Crystal & Space group & Case & Method & Remark & Result \\
\hline
wurtzite-type Al$_{0.67}$Sc$_{0.33}$N with gadolinium substituted on 2.08% of the cation sites & - & stress-free, one quasi-random Al31Sc16GdN48 cell, single domain & r2SCAN meta-GGA & the same calculation in r2SCAN+rVV10 missed its lab check & piezoelectric constant d33 21.4 pm/V; piezoelectric constant d31 -7.8 pm/V; piezoelectric constant d15 -2.5 pm/V; piezoelectric constant d33,f of a clamped film (along c) 11.65 pm/V \\
baddeleyite (zirconia) & - & native Zr interstitial, charge -1, spin 1/2, about C1 symmetry, nucleus: Zr with 7 O at 2.10 to 2.36 Å and 1 Zr at 2.63 Å, 5.11 Å from the atom with the most spin & r2SCAN on HSE06 geometries & - & net spin on the atom (in its Voronoi cell) 0.119 electrons \\
wurtzite-type Al$_{0.67}$Sc$_{0.33}$N with lanthanum substituted on 16.7% of the cation sites & - & (0001) film at -3% biaxial strain, one quasi-random Al24Sc16La8N48 cell, single domain & r2SCAN+rVV10 & this method missed its lab check & piezoelectric constant d33,f of a clamped film (along its normal) 7.12 pm/V \\
B2 AlSc & - & r2SCAN structure & r2SCAN meta-GGA & - & ballistic conductance per area (across the (001) plane) 0.377 ×10¹⁵ S/m²; ballistic conductance per area (across the (110) plane) 0.385 ×10¹⁵ S/m²; ballistic conductance per area (across the (111) plane) 0.378 ×10¹⁵ S/m² \\
single In adatom on a free-standing pristine 1H-MoS$_{2}$ monolayer & - & - & rev-vdW-DF2 on r2SCAN+rVV10 geometries & the same calculation in r2SCAN+rVV10 missed its lab check & binding energy (at its deepest site, against the free atom, positive if bound) 1.27 eV; energy relative to the free atom (at the transition state for passing through) 5.68 eV \\
the reaction Ti(CH3CH(CH3)O)3* → Ti(CH3CH(CH3)O)2* + CH3CH(CH3)O* on Si-terminated C49-TiSi2(021) (axes a < c < b) & - & - & optB88-vdW//rev-vdW-DF2 & this method puts whole depositions too far uphill; the surface itself rearranges & reaction energy (each species adsorbed separately) -0.60 eV \\
gaseous IrHF & - & name: fluorohydridoiridium & binary-encounter-Bethe (BEB) theory on Hartree-Fock orbitals with an ωB97M-V threshold & not checked against measurements; Hartree-Fock's electronic state may differ from DFT's; a ground state's spin is unsure & peak total electron-impact ionization cross section 7.52 Å²; electron energy at the peak of the ionization cross section 84 eV \\
gas-phase dissociative electron attachment e⁻ + CHCl=CHCl → CHClCCl⁻ (as loosely held pieces) + H & - & parent molecule: (Z)-1,2-dichloroethylene & PBE0-D3(BJ)//ωB97X-D3(BJ) & not checked against measurements & thermochemical threshold energy at 0 K 1.84 eV \\
vapor-phase exchange reaction of GaF$_{3}$ with SiH$_{3}$N(CH$_{3}$)$_{2}$ yielding Ga(N(CH$_{3}$)$_{2}$)F$_{2}$ and SiH$_{3}$F & - & - & ωB97M-V//ωB97X-D3(BJ) & not checked against measurements & reaction enthalpy at 298 K -56.8 kJ/mol; Gibbs energy of reaction at 100 °C and 1 bar -53.9 kJ/mol; Gibbs energy of reaction at 200 °C and 1 bar -52.8 kJ/mol; Gibbs energy of reaction at 300 °C and 1 bar -51.5 kJ/mol; Gibbs energy of reaction at 400 °C and 1 bar -50.2 kJ/mol \\
scission of surface-bound CNH$_{2}$ into surface-bound NH$_{2}$ and a carbon adatom on Rh(111) & - & - & optB88-vdW//rev-vdW-DF2 & the same calculation in rev-vdW-DF2 missed its lab check & activation barrier from the adsorbed reactant 1.80 eV \\
W & Im-3m & H migration by the interstitial mechanism, path: the lowest for long-range travel & r2SCAN meta-GGA & the same calculation in PBEsol missed its lab check & lowest principal value of the saddle's elastic dipole less the ground state's orientation average (positive if it expands the crystal) -2.3 eV; middle principal value of the saddle's elastic dipole less the ground state's orientation average (positive if it expands the crystal) 0.5 eV; highest principal value of the saddle's elastic dipole less the ground state's orientation average (positive if it expands the crystal) 2.7 eV \\
the reaction RuH(PF3)3* → RuH(PF3)2* + PF3* on Al-terminated RuAl(100) & - & - & harmonic transition-state theory on optB88-vdW//rev-vdW-DF2 & the same calculation in rev-vdW-DF2 missed its lab check on barriers; an adsorbate has partly split; only an estimate, as no saddle converged & log10 of the backward rate constant in s⁻¹ (300 °C, per site at unit coverages) -3.4 \\